tetragonal AgS8V4 (I-4m2), (001) slab, d_slab = 9.6 Å by r²SCAN+D3(BJ) → magnetic moment 0.41 μB/atom
Sb4STe5 (C2/m), sheet, 1 layer by HLE16 → calculated band gap 0.99 eV
CsCl-type SmTl, (110) slab, d_slab = 11.0 Å by DFT-PBEsol → magnetic moment 3.04 μB/atom
tetragonal Ni2Pu2Sn (P4/mbm), (100) slab, d_slab = 10.5 Å by DFT (LDA) (remark: not the ground state) → density of states within about 0.2 eV of the Fermi level 3.537 states/eV per atom, spin polarisation near the Fermi level 85.86 %, largest spin moment on one atom 4.920 μB
Ti2Se3 (R-3c), (10-11) surface, 7.8 Å film by r²SCAN+SOC → ionization potential 4.94 eV
rhombohedral MnNa2O6Te (R3) by DFT-HSE06 → calculated widest gap near the Fermi level 4.003 eV, calculated gap between filled and empty levels 4.003 eV, largest spin moment on one atom 2.774 μB
tetragonal In2Ru (P4/mmm) by DFT-HSE06 → density of states within about 0.4 eV of the Fermi level 0.341 states/eV per atom
rhombohedral Au3KLi2P2 (R-3m) by AM05 → volume 20.9 Å³/atom
tetragonal AgNi2Zr2 (P4/mbm), (101) slab, d_slab = 8.9 Å by DFT-r2SCAN → calculated band gap 0.00 eV
α-tellurium dioxide, Ag_{Te} defect, 1-in-16 replacement by r²SCANh → calculated widest gap near the Fermi level 1.958 eV, calculated gap between filled and empty levels 0.832 eV, net spin moment of the cell 1 μB, largest spin moment on one atom 0.208 μB [observed: undoped TeO2 (P41212): optical gap = 3.5 eV]
rhombohedral LiNaO4W (R3) by DFT-r2SCAN → electron effective mass 0.75 m_e
HfTa3C2As2 (P3m1) by r²SCAN+SOC (remark: doubtful: it includes the strain energy of another functional's geometry) → formation energy -0.83 eV/atom
rhombohedral CaINSr (R-3m), (11-20) slab, d_slab = 9.6 Å by DFT-HSE06 → surface energy 0.54 J/m2
trigonal Ge2PV6 (P31m), O_{i}^0 defect, 27-atom supercell, referenced to the pure elements by MS0 (remark: doubtful: it includes the strain energy of another functional's geometry) → formation energy -2.21 eV
IrB3 (P-6m2), neutral Ir vacancy, 72-atom cell by GAM → density of states within about 0.4 eV of the Fermi level 0.388 states/eV per atom
orthorhombic IrPtSi2Zr2 (Pmn2_1), (100) slab, d_slab = 5.8 Å by PET-OMAD-S (machine-learned potential) → surface energy 2.44 J/m2
monoclinic NbS4Se2Sn2 (C2/m) by r²SCAN-L → density of states within about 0.4 eV of the Fermi level 0.316 states/eV per atom
Co6BSn2 (Fm-3m) by DFT-r2SCAN → formation energy 0.08 eV/atom
tetragonal ordered HgS0.5Se0.5 (I-42d), (110) slab, d_slab = 8.5 Å by DFT-PBEsol → ionization potential 5.40 eV
tetragonal AlZn7 (I4/mmm), (100) slab, d_slab = 7.7 Å by DFT-HSE06 → calculated band gap 0.00 eV
LaCr2Si2C (P4/mmm), Mo substituting for Cr, 1 in 8 by DFT-r2SCAN (remark: doubtful: it includes the strain energy of another functional's geometry) → substitution energy -1.08 eV
TiTa3Nb2C3 (P3m1), neutral C vacancy (site 3 of 3), 36-atom cell by optB88-vdW → density of states within about 0.4 eV of the Fermi level 0.540 states/eV per atom
monoclinic Mo4NbTa2W2 (C2/m) by DFT-r2SCAN → lattice constant a 13.66 Å, lattice constant b 3.196 Å, lattice constant c 7.144 Å, density 13.55 g/cm³, mean distance to the nearest neighbour 2.733 Å, β of the conventional cell 108.5 °
cubic lead diselenide (PbSe2) (Pa-3), (110) slab, d_slab = 5.1 Å by DFT-HSE06 → electron affinity 3.30 eV
tetragonal As3Be4Rb (P4/mmm), Va_{Rb}^0 defect, supercell of 32 atoms by DFT-r2SCAN → mean outward shift of the defect site's first shell of neighbours -0.007 Å, largest shift of a host atom 0.032 Å
Fe4Ge, thin film exposing the (110) face, approximately 9 Å thick, with Co on the outermost Fe sites by DFT-r2SCAN → density of states within about 0.2 eV of the Fermi level 0.597 states/eV per atom, spin polarisation near the Fermi level -46.53 %, largest spin moment on one atom 2.966 μB
rhombohedral GeLa8P3Te4 (R-3m), Br_{Te} defect (site 1 of 2), 1-in-8 replacement by r²SCAN-L → density of states within about 0.4 eV of the Fermi level 0.420 states/eV per atom
hexagonal Ni2Sn3 (P6_3/mmc), Va_{Sn}^0 defect (10-fold site), supercell of 30 atoms by r²SCAN+SOC → density of states within about 0.4 eV of the Fermi level 0.415 states/eV per atom
orthorhombic MgN5Ti4 (Immm), (010) slab, d_slab = 6.3 Å by DFT-HSE06 → work function 2.69 eV
orthorhombic Ag3PSe4 (Pmn2_1), Al_{P} defect, 1-in-4 replacement by DFT-HSE06 → calculated widest gap near the Fermi level 1.384 eV, calculated gap between filled and empty levels 0.000 eV
double perovskite La2NiO6Pt, (010) slab, d_slab = 8.5 Å by DFT-PBEsol → calculated band gap 0.00 eV
Pd8SbP2 (C2/m), (100) surface, 3.5 Å film by DFT-r2SCAN → surface energy 1.37 J/m2